{"formula": "Hf5Co intermetallic", "sg": "P4/mmm, #123", "xc": "DFT-PBEsol", "bulk elastic modulus [GPa]": 125}
{"formula": "BaSrZnGa intermetallic", "sg": "R3m, #160", "xc": "PET-OMat-S (machine-learned potential)", "bulk elastic modulus [GPa]": 19}
{"formula": "MgYScCo2", "sg": "I-4m2", "xc": "DFT-PBEsol", "bulk elastic modulus [GPa]": 90}
{"formula": "Mg2Hf3Cu", "sg": "P4/mmm", "xc": "MACE-MPA-0 (machine-learned potential)", "bulk elastic modulus [GPa]": 75}
{"formula": "magnesium yttrium iridium silicide (Mg3Y3IrSi2)", "sg": "P-62m, #189", "xc": "DFT-PBEsol", "bulk elastic modulus [GPa]": 82}
{"formula": "yttrium scandate", "sg": "R3c, #161", "xc": "DFT-r2SCAN", "bulk elastic modulus [GPa]": 157}
{"formula": "ZrTiTa10", "sg": "C2/m", "xc": "EAM (force field)", "bulk elastic modulus [GPa]": 177}
{"formula": "Ag2HgBr2I2", "sg": "P1, #1", "xc": "GFN1-xTB (tight binding)", "bulk elastic modulus [GPa]": 12}
{"formula": "Cu2ZnSiS2Se2", "sg": "C2, #5", "xc": "DFT-PBEsol", "bulk elastic modulus [GPa]": 82}
{"formula": "Li3HF2", "sg": "Immm, #71", "xc": "SevenNet-0 (machine-learned potential)", "bulk elastic modulus [GPa]": 36}
{"formula": "NbCuIn2 intermetallic", "sg": "P4/mmm, #123", "xc": "DFT-PBEsol", "bulk elastic modulus [GPa]": 127}
{"formula": "Mg4CuGa intermetallic", "sg": "I422, #97", "xc": "DFT-PBEsol", "bulk elastic modulus [GPa]": 54}
{"formula": "CaBiPO6", "sg": "P312, #149", "xc": "MACE-MPA-0 (machine-learned potential)", "bulk elastic modulus [GPa]": 105}
{"formula": "Ti6In2O", "sg": "Fm-3m", "xc": "DFT (LDA)", "bulk elastic modulus [GPa]": 150}
{"formula": "Sn3TeS2Se3", "sg": "P3m1, #156", "xc": "rVV10", "bulk elastic modulus [GPa]": 33}
{"formula": "PtAgCu2 intermetallic", "sg": "I4/mmm, #139", "xc": "DFT-PBEsol", "bulk elastic modulus [GPa]": 181}
{"formula": "Ba3BeN2O", "sg": "P4/mmm", "xc": "DFT-PBEsol", "bulk elastic modulus [GPa]": 69}
{"formula": "barium strontium oxide (BaSr2O3)", "sg": "Immm, #71", "xc": "DFT (LDA)", "bulk elastic modulus [GPa]": 96}
{"formula": "Ti2NbMo5 intermetallic", "sg": "C2/m, #12", "xc": "DFT-PBEsol", "bulk elastic modulus [GPa]": 222}
{"formula": "In6N2P2SbAs", "sg": "P1, #1", "xc": "PET-MAD-S 1.6 (machine-learned potential)", "bulk elastic modulus [GPa]": 74}
{"formula": "ZrNbAl4", "sg": "F-43m", "xc": "DFT-HSE06", "bulk elastic modulus [GPa]": 136}
{"formula": "SrHfIrAl", "sg": "F-43m", "xc": "PET-OMat-S (machine-learned potential)", "bulk elastic modulus [GPa]": 108}
{"formula": "Na2BaSrAs2", "sg": "P-4m2", "xc": "PET-OMAD-S (machine-learned potential)", "bulk elastic modulus [GPa]": 28}
{"formula": "manganese iron zinc nitride (MnFe2ZnN)", "sg": "P4/mmm, #123", "xc": "DFT-HSE06", "bulk elastic modulus [GPa]": 139}